Simulation summary

Pb₂HfNbO₆ (I4mm, #107), neutral O-site vacancy (site 2 of 3), 30 atoms per supercell, pure elements as reference by r2SCAN → formation energy 5.03 eV
ordered Ge₃.₅Si₂.₅C (R3m, #160), neutral interstitial C, 42 atoms per supercell, pure elements as reference by PBEsol → formation energy 1.97 eV
Bi₂OS₂ (Cmc2₁, #36), neutral S-site vacancy (9-fold site), 30 atoms per supercell, pure elements as reference by r2SCAN+SOC (remark: doubtful: it includes the strain energy of another functional's geometry) → formation energy 1.84 eV
Mg2GaAl3O8 (R3m), neutral Al-on-Mg antisite (4-fold site), 56-atom cell, from the pure elements by HSE06 (remark: doubtful: it includes the strain energy of another functional's geometry) → formation energy 1.39 eV
Mg₃Ga₂O₆ (R3m, #160), neutral Mg-site vacancy (site 1 of 3), 33 atoms per supercell, pure elements as reference by SevenNet-0 (machine-learned potential) → formation energy 8.19 eV
CsNaHgS₂ (C2/m, #12), neutral H interstitial, 30 atoms per supercell, pure elements as reference by r2SCAN+rVV10 → formation energy 1.34 eV
In₅AlAs₃Sb₃ (Pm, #6), neutral antisite In on the As sublattice (site 1 of 3), 24 atoms per supercell, pure elements as reference by r2SCAN (remark: doubtful) → formation energy 1.70 eV
Ir₈Pt (I4/mmm, #139), neutral O interstitial, in the iridium-rich limit, using a cell of 27 atoms by HSE06 (remark: doubtful: it includes the strain energy of another functional's geometry) → formation energy 2.54 eV
PtPdNi₄ (F4̄3m, #216), neutral H interstitial, 24 atoms per supercell, pure elements as reference by OFR2 (remark: doubtful: it includes the strain energy of another functional's geometry) → formation energy 0.13 eV
Na₄NiTeO₆ (P1̄, #2), neutral Na-site vacancy (site 1 of 5), 48 atoms per supercell, pure elements as reference by r2SCAN → formation energy 3.20 eV
ordered PtS₀.₄Se₁.₂Te₀.₄ (Cm, #8), neutral Pt-site vacancy (next to 2 S, 3 Se and 1 Te), 30 atoms per supercell, pure elements as reference by HSE06+D3(BJ) (remark: doubtful: it includes the strain energy of another functional's geometry) → formation energy 3.69 eV
LaNbO4 (P21), neutral O vacancy (site 1 of 4), 24-atom cell, from the pure elements by MACE-MPA-0 (machine-learned potential) → formation energy 5.37 eV
CeSF (cerium fluorosulfide) (P4/nmm, #129), neutral F-site vacancy, 24 atoms per supercell, pure elements as reference by HSE06 (remark: doubtful: it includes the strain energy of another functional's geometry) → formation energy -2.07 eV
Cd₆S₂Se₃Te (P3m1, #156), neutral Cd-site vacancy (site 6 of 6), 48 atoms per supercell, pure elements as reference by MACE-MPA-0+D3(BJ) (machine-learned potential) → formation energy 2.14 eV
Ba₂AgZn₃ (Fmmm, #69), neutral interstitial Zn, 24 atoms per supercell, pure elements as reference by PBEsol → formation energy 0.95 eV
AgS₂ (P2/c, #13), neutral S-site vacancy (site 1 of 2), in the silver-rich limit, using a cell of 24 atoms by PBEsol → formation energy 1.21 eV
Ti₄ZnGe₇ (I4̄m2, #119), neutral Zn-site vacancy, 48 atoms per supercell, pure elements as reference by PBEsol → formation energy 1.41 eV
Sc5NCl8 (C2/m), neutral Sc vacancy (12-fold site), 28-atom cell, from the pure elements by PET-OMat-S (machine-learned potential) → formation energy 1.78 eV
FeCr₂O₄ (iron(II) chromite) (Cmcm, #63), neutral O-site vacancy (next to 3 Cr and 2 Fe), 42 atoms per supercell, pure elements as reference by r2SCAN (remark: doubtful: it includes the strain energy of another functional's geometry) → formation energy 4.41 eV
SrMg₆Au₄ (P6̄m2, #187), neutral antisite Mg on the Au sublattice (9-fold site), 33 atoms per supercell, pure elements as reference by vdW-DF3-opt2 (remark: doubtful: it includes the strain energy of another functional's geometry) → formation energy 2.51 eV
B₆P₃AsSb₂ (Cm, #8), neutral interstitial As, 36 atoms per supercell, pure elements as reference by PET-OMat-S (machine-learned potential) → formation energy 6.16 eV
Sr₆RhGa₂ (P31m, #157), neutral Ga-site vacancy, 27 atoms per supercell, pure elements as reference by BEEF-vdW (remark: doubtful: it includes the strain energy of another functional's geometry) → formation energy 1.25 eV
SrMg₂YAu₄ (R3̄m, #166), neutral antisite Au on the Mg sublattice, 32 atoms per supercell, pure elements as reference by optB88-vdW (remark: doubtful: it includes the strain energy of another functional's geometry) → formation energy 0.11 eV
Hf₂Nb₂TiC₅ (R3m, #160), neutral Hf-site vacancy (site 1 of 2), 40 atoms per supercell, pure elements as reference by HSE06 (remark: doubtful: it includes the strain energy of another functional's geometry) → formation energy 7.99 eV
Hf5TiN6 (P2/m), neutral Hf vacancy (site 2 of 3), 24-atom cell, from the pure elements by PET-MAD-S 1.6 (machine-learned potential) → formation energy 1.68 eV
TiMn₄Sn (F4̄3m, #216), neutral antisite Ti on the Mn sublattice, 24 atoms per supercell, pure elements as reference by SevenNet-l3i5 (machine-learned potential) → formation energy 0.04 eV
ordered Ga₀.₂₅Al₀.₇₅As₀.₅P₀.₅ (Pm, #6), neutral antisite P on the Al sublattice (site 3 of 3), 32 atoms per supercell, pure elements as reference by PBEsol → formation energy 2.86 eV
La₂Ir (P3̄m1, #164), neutral interstitial La, in the lanthanum-rich limit, using a cell of 27 atoms by r2SCAN+D3(BJ) → formation energy 1.44 eV
NbWRuCo₅ (Pmm2, #25), neutral antisite W on the Ru sublattice, 32 atoms per supercell, pure elements as reference by rev-vdW-DF2 (remark: doubtful: it includes the strain energy of another functional's geometry) → formation energy 0.75 eV
YSc₃C₂S₂ (P3m1, #156), neutral Sc-site vacancy (site 3 of 3), 32 atoms per supercell, pure elements as reference by r2SCAN → formation energy 7.55 eV
Sr₂BiF₂ (I4/mmm, #139), neutral Bi-site vacancy, 25 atoms per supercell, pure elements as reference by r2SCAN+D4+SOC → formation energy 1.49 eV
Ba4Bi2O (P21/m), neutral O vacancy, 28-atom cell, from the pure elements by r2SCAN+D3(BJ) → formation energy 6.18 eV